According to r2SCAN, monoclinic ScMn2Pd8 [C2/m] has a magnetization M of 0.00 Bohr magnetons per atom.